Computed values

compound  case  method  remark  result
amorphous HfO2 with 6.7 OH per nm²  reaction PCl3 → PCl2* + Cl*, 1.19 nm² cell  optB88-vdW//r2SCAN+rVV10  r2SCAN+rVV10 missed its lab check on barriers; an unconfirmed saddle; one patch of a glass that a learned potential made; other bonds change too  barrier height measured from the adsorbed state 0.39 eV; transition-state level, with the zero of energy at the separated reactants -0.49 eV
GaN(0001) with H background coverage around the reaction site  reaction Ga(CH3)3(g) + NH2* → NH(Ga(CH3)2)* + CH4(g) (exchange with a surface group; the two bonds swap partners) at a surface Ga atom, 75% H coverage of the top-layer atoms, H bonded to a neighbouring Ga, lateral cell area 1.05 nm²  rev-vdW-DF2//r2SCAN+rVV10  not checked against measurements; other bonds change too; the surface rearranged as it relaxed  E_act, measured from the start of the reaction coordinate 2.18 eV; ΔE‡ measured from the infinitely separated reactants 0.46 eV; backward barrier from the adsorbed products 1.35 eV
HfF4(100) slab with one more HfF4 unit  ligand transfer F* + SiCl2(CH3)2 → Cl* + SiFCl(CH3)2, which hands Cl to the added Hf atom (originally bonded to 6 F), surface area of 1.52 nm² per cell  RPBE//r2SCAN+rVV10  r2SCAN+rVV10 missed its lab check on barriers  barrier height measured from the adsorbed state 0.75 eV; relative energy of the transition state, with the separated reactants as zero 0.86 eV; backward barrier from the adsorbed product state 0.83 eV; max_(i<j) (Ej − Ei) along the reaction path, including desorption 0.86 eV
bare TiN(100)  reaction butanal → C4H7O* + H* (by C-H scission, with the H going to the surface's N), 1.16 nm² cell  optB88-vdW//r2SCAN+rVV10  r2SCAN+rVV10 missed its lab check on barriers; the path was followed in a higher electronic state  barrier height measured from the adsorbed state 1.20 eV; transition-state level, with the zero of energy at the separated reactants -0.19 eV
low-cristobalite SiO2(101) with 4.9 single silanol groups per square nanometre  reaction O-AlMe(OiPr)* + H2O + H2O → O-Al(OH)(OiPr)* + CH4 + H2O (co-reactant's ligand exchange; following O-H* + AlMe2(OiPr) → O-AlMe(OiPr)* + CH4; the grafted Al is bonded to one O and one OH of the surface), A = 1.63 nm² per surface cell  HSE06-D3(BJ)//r2SCAN+rVV10  r2SCAN+rVV10 missed its lab check on barriers  ΔE‡ (from the adsorbed state) 1.19 eV; ΔE‡ measured from the infinitely separated reactants -0.37 eV; backward barrier from the adsorbed products 1.67 eV
Si(001)-(2×1) with all other surface sites capped by H  reaction Ge2H6(g) → Ge2H5* + H* (dissociative adsorption; Ge2H5 goes to the Ge atom and H to the Si atom) at the two atoms of one dimer (bare Si and bare Ge), A = 2.36 nm² per surface cell  RPBE//r2SCAN+rVV10  r2SCAN+rVV10 missed its lab check on barriers  ΔE‡ (from the adsorbed state) 0.30 eV; ΔE‡ measured from the infinitely separated reactants 0.37 eV; activation energy for the back reaction 1.82 eV; Ea,overall (largest energy increase from any state to a later one) 0.37 eV
organosilicate glass (SiCOH) in porous form (methyl:Si = 2:3, cell formula Si27C18O45H54)  reaction Si-CH3 + H2O → Si-OH + CH4 of one molecule with one Si-CH3 bond, for the bond that gave the lowest TS in the search  r2SCAN+rVV10  barely checked against measurements; the glass is a bond-switching model; probably about 0.2 eV too low, to judge by coupled cluster on molecules  ETS − E(lowest state of the molecule beside the bond) 1.94 eV
W(110) clean surface  reaction WCl4* → WCl3* + Cl* (further dissociation; following WCl5 → WCl4* + Cl*; the grafted W is bonded to four W of the surface), A = 1.13 nm² per surface cell  RPBE//r2SCAN+rVV10  not checked against measurements  activation barrier 0.01 eV
otherwise hydrogen-covered 4H-SiC(0001)  reaction SiH2(g) → SiH2* (addition to dangling bonds; one Si atom bonds to the bare site) at a bare Si atom, H bonded to a neighbouring Si, A = 0.98 nm² per cell  r2SCAN+rVV10  this method missed its lab check on barriers; no saddle was found  E_act, measured from the start of the reaction coordinate 0.00 eV
bare MgO(100)  etch step *OH + *OH → *O + H2O(g) (H2O forming from OH and a neighbouring OH; once the site has reacted with 2 HF), 1.41 nm² cell  r2SCAN+rVV10  not checked against measurements; a higher saddle may lie on the way; the initial surface may have a lower form; the saddle covers only a later part of the step  energy barrier 0.44 eV
chlorine-covered silicon (001)-2×1 surface with its in-plane lattice parameter changed by +3.0%  reaction SiH4(g) + Cl* → H* + SiH3Cl(g) (exchange with a surface group; the two bonds swap partners) at a surface Si atom, A = 2.51 nm² per surface cell  HSE06-D3(BJ)//r2SCAN+rVV10  not checked against measurements  ΔE‡ (from the adsorbed state) 1.44 eV; ΔE‡ measured from the infinitely separated reactants 1.27 eV; backward barrier from the adsorbed products 1.41 eV; ΔE‡_overall, largest rise from any state to a subsequent one, desorption step included 1.44 eV
hydroxylated α-Al2O3(0001), with 15.3 bridging OH per nm²  reaction O-H* + MoCl5 → O-MoCl4* + HCl (first ligand exchange), 1.37 nm² cell  RPBE//r2SCAN+rVV10  r2SCAN+rVV10 missed its lab check on barriers  activation barrier from an intermediate 0.17 eV; ΔE‡ measured from the infinitely separated reactants 0.13 eV; reverse activation energy from an intermediate 0.58 eV; ΔE‡_overall, largest rise from any state to a subsequent one, desorption step included 0.17 eV
otherwise clean Ge(001)-2×1  reaction H* + H* → H2(g) (recombinative desorption) at neighbouring atoms of two dimers in one row (Ge-H and Ge-H), 2.56 nm² cell  r2SCAN+rVV10  this method missed its lab check on barriers  activation barrier 1.53 eV; backward barrier from the adsorbed products 0.58 eV
hydroxylated m-ZrO2(-111), OH_br density = 4.5 nm⁻² (br = bridging)  reaction O-H* + MoO2Cl2 → O-MoO2Cl* + HCl (first ligand exchange), A = 1.33 nm² per surface cell  HSE06-D3(BJ)//r2SCAN+rVV10  r2SCAN+rVV10 missed its lab check on barriers  ΔE‡ (from the adsorbed state) 0.59 eV; ΔE‡ measured from the infinitely separated reactants -2.22 eV; backward barrier from the adsorbed products 0.34 eV; ΔE‡_overall, largest rise from any state to a subsequent one, desorption step included 0.68 eV
hydroxylated wurtzite ZnO(0001), with 5.6 bridging OH per nm²  reaction OH* + EtSH → SEt* + H2O (surface group's replacement), 1.08 nm² cell  RPBE//r2SCAN+rVV10  not checked against measurements; a higher saddle may lie on the way; the polar slab has an unscreened field; the product isn't quite the equation's; the saddle covers only a later part of the step  E_act, measured from the start of the reaction coordinate 0.01 eV; ΔE‡ measured from the infinitely separated reactants -0.88 eV; backward barrier from the adsorbed products 0.02 eV; ΔE‡_overall, largest rise from any state to a subsequent one, desorption step included 0.60 eV
Ru(0001)-(2×2)-O (0.25 ML, hcp sites)  reaction RuCp2 → Ru(C5H5)* + C5H5* (RuCp2 = bis(cyclopentadienyl)ruthenium), A = 1.01 nm² per cell  r2SCAN+rVV10  this method missed its lab check on barriers; the saddle covers only part of the step  barrier height measured from the adsorbed state 0.81 eV; transition-state level, with the zero of energy at the separated reactants -0.29 eV
β-Si3N4(0001) with 6.0 NH2 and 6.0 NH per nm²  reaction N-W(NtBu)2(NMe2)* + NH3 → N-W(NtBu)2(NH2)* + HNMe2 (co-reactant's ligand exchange; following N-H* + W(NtBu)2(NMe2)2 → N-W(NtBu)2(NMe2)* + HNMe2; the grafted W is bonded to one NH of the surface), 1.50 nm² cell  rev-vdW-DF2//r2SCAN+rVV10  r2SCAN+rVV10 missed its lab check on barriers  ΔE‡ (from the adsorbed state) 1.02 eV; ΔE‡ measured from the infinitely separated reactants 0.76 eV; backward barrier from the adsorbed products 0.77 eV; ΔE‡_overall, largest rise from any state to a subsequent one, desorption step included 1.02 eV
vitreous MgSiO3  reaction Si-O + H2O → Si-OH + H-O of one molecule with one Si-O bond, single site picked for low TS energy, d(Si–O) = 1.55 Å, attacked Si coordination 4 O, leaving O coordination 1 Si + 1 Mg, ∠Si–O–Mg = 151°  PBE0-D3(BJ) on r2SCAN+rVV10 geometries  barely checked against measurements; a learned potential made the glass; other bonds change too; probably about 0.2 eV too low, to judge by coupled cluster on molecules; the search is unsure in glasses with a metal; includes the molecule's move from another atom, where it may react more easily; the attacked bond doesn't fully break  ETS − E(lowest state of the molecule beside the bond) 0.49 eV
amorphous MoO3 with 4.1 OH per nm² (a model of molybdenum's native oxide)  reaction O-H* + Hf(NMe2)4 → O-Hf(NMe2)3* + HNMe2 (Hf(NMe2)4 = tetrakis(dimethylamido)hafnium) at a full inhibitor layer of ethanol (bound by EtOH + OH* → C2H5O* + H2O; 3.4 per nm²), 1.46 nm² cell  optB88-vdW//r2SCAN+rVV10  not checked against measurements; from a constrained structure, not a true saddle; its electronic state is in doubt; may be too low, as electrons probably enter the slab's coarsely sampled conduction band; one patch of a glass that a learned potential made  barrier height measured from the adsorbed state 0.59 eV
clean Cu(111) surface  etch step NF3(g) → F (on 3 Cu) + NF2 (on 1 Cu) (NF3 breaking its N-F bond), surface area of 0.88 nm² per cell  rev-vdW-DF2//r2SCAN+rVV10  not checked against measurements; a structure isn't fully relaxed  barrier height measured from the adsorbed state 0.29 eV; relative energy of the transition state, with the separated reactants as zero 0.19 eV; energy barrier for the back reaction 1.79 eV; Ea,overall (largest rise from any state to a later one) 0.29 eV
native oxide of tungsten, modeled as amorphous WO3 with 4.1 OH per nm²  reaction Ru(cymene)(chd) → C16H21Ru* + H* (by C-H scission; Ru(cymene)(chd) = (1,3-cyclohexadiene)(p-cymene)ruthenium), A = 1.46 nm² per cell  optB88-vdW//r2SCAN+rVV10  r2SCAN+rVV10 missed its lab check on barriers; a lower path may exist; an electron probably moves on adsorption; one patch of a glass that a learned potential made; the adsorbed molecule is an ion  barrier height measured from the adsorbed state 1.63 eV
AlN(10-10) surface terminated by one NH2 per top-layer Al and one H per top-layer N  reaction N-H* + TiCl4 → N-TiCl3* + HCl (first ligand exchange), A = 0.93 nm² per surface cell  rev-vdW-DF2//r2SCAN+rVV10  r2SCAN+rVV10 missed its lab check on barriers; other bonds change too  ΔE‡ (from the adsorbed state) 0.52 eV; ΔE‡ measured from the infinitely separated reactants -0.82 eV; backward barrier from the adsorbed products 1.11 eV; ΔE‡_overall, largest rise from any state to a subsequent one, desorption step included 1.49 eV